Calculated properties

Compound & Symmetry & System & Theory & Remark & Result & lab value \\
\hline
Zn-Ga-Al-In compound Zn₂Ga₃AlIn₂ & Immm, #71 & - & SevenNet-l3i5 (machine-learned potential) & without LO-TO splitting & top zone-centre optical mode 128 1/cm & - \\
SrAuAs & P-6m2 & +0.8% biaxial strain in the (0001) plane & LAK & - & electronic DOS in a window of about ±0.2 eV centered on the Fermi energy 0.031 states/eV per atom & - \\
hexagonal Li3Sb & P63/mmc & - & PBE0@PBE & - & calculated band-gap energy 1.52 eV & band gap = 1.0 eV (hexagonal, n-type photocathode) \\
ordered Mg₀.₅Cd₀.₅Te & R3m, #160 & - & PBEsol & - & electron effective mass 0.11 m_0 & - \\
Cd₂Sn₂STe₃ & P4/mmm, #123 & - & PBEsol & - & enthalpy of formation -0.29 eV per atom & - \\
pyrochlore-type lanthanum zirconate & - & -2% biaxial strain in the (001) plane & HSE06 & - & calculated band-gap energy 5.56 eV & - \\
AlBNP & C2/m, #12 & at 10 GPa & HSE06 & - & calculated band-gap energy 2.00 eV & - \\
La-Pt-Al compound LaPtAl & C2/m, #12 & on the lattice of LaNiAl & MACE-MPA-0 (machine-learned potential) & - & K_0 108 GPa & - \\
PbIn2Te4 & I422 & - & PET-OMat-S (machine-learned potential) & - & enthalpy of formation -0.30 eV per atom & - \\
Mo₁₀B₄AsP & I422, #97 & +2% uniaxial strain along [100] & r2SCAN & - & c-axis lattice parameter 11.02 Å; ρ_calc 9.079 g/cm^3; mean nearest-neighbour distance 2.296 Å; shortest bond length from As to its first coordination sphere 2.594 Å; maximum first-shell bond length around arsenic 2.764 Å; strain averaged over the two transverse directions -0.655 % & - \\
YPd2Al & P63/mmc & +2% biaxial strain in the (0001) plane, other dimensions held & PBEsol+DMFT & - & maximum long-time d-shell magnetic moment in the paramagnetic phase 0.009 μ_B; largest instantaneous d-shell magnetic moment 0.714 μ_B; quasiparticle mass enhancement 1.006 & - \\
tantalum tungsten selenide (TaW₃Se₈) & Imm2, #44 & +1.5% uniaxial strain along [100] & r²SCAN+D3(BJ) & - & atomic volume 21.1 A^3/atom & - \\
niobium molybdenum germanide (Nb₂MoGe₂) & P4/mbm, #127 & - & PBEsol & - & enthalpy of formation -0.36 eV per atom & - \\
FeCoNi6B4 & Amm2 & - & optB88-vdW & - & electronic DOS in a window of about ±0.4 eV centered on the Fermi energy 0.764 states/eV per atom; spin polarization near the Fermi level -19.45 %; maximum local spin moment 2.082 μ_B & - \\
molybdenum silver chloride (MoAgCl₆) & R-3, #148 & +2% uniaxial strain along [1-100], other dimensions held & r2SCAN & - & net spin moment 0.12 μ_B/atom & - \\
ScSbSe₃ & - & two-dimensional crystal, +0.8% biaxial strain in its plane & LAK & - & calculated minimum direct band gap 1.655 eV & - \\
Ti-Mn-Pt-In compound TiMnPtIn & F-43m, #216 & on the lattice of TiMnPtAl & PBEsol+DMFT & - & calculated band-gap energy 0.00 eV & - \\
Y-Pd-Li compound Y₃PdLi₂ & P4/mmm, #123 & - & PBEsol+DMFT & - & maximum long-time d-shell magnetic moment in the paramagnetic phase 0.006 μ_B; largest instantaneous d-shell magnetic moment 0.757 μ_B; quasiparticle mass enhancement 1.002 & - \\
indium molybdenum tungsten nitride (In₂MoWN₆) & R3, #146 & - & r²SCAN+rVV10 & - & electron effective mass 0.91 m_0 & - \\
Ta-V-Pt compound TaVPt₂ & P4/mmm, #123 & - & rev-vdW-DF2 & doubtful: it includes the strain energy of another functional's geometry & enthalpy of formation -0.58 eV per atom & - \\
Fe2Co3Cu3 & P-4m2 & -1% uniaxial strain along [110] & PBEsol & - & net spin moment 1.26 μ_B/atom & - \\
TaSn2Pt2Se10 & P-3m1 & +1.6% uniaxial strain along [1-100] & HSE06+D3(BJ) & - & electronic DOS in a window of about ±0.4 eV centered on the Fermi energy 0.158 states/eV per atom; E_strain 2.097 meV/atom; tension-positive uniaxial stress 1.963 GPa & - \\
Ta-Co compound Ta₂Co & I4/mcm, #140 & -1% biaxial strain in the (110) plane & r2SCAN & - & E_strain 3.134 meV/atom; average in-plane normal stress (+ tensile, − compressive) -3.253 GPa & - \\
Ti₂V₂SiGe & I4mm, #107 & - & PET-OMat-S (machine-learned potential) & without LO-TO splitting & top zone-centre optical mode 374 1/cm & - \\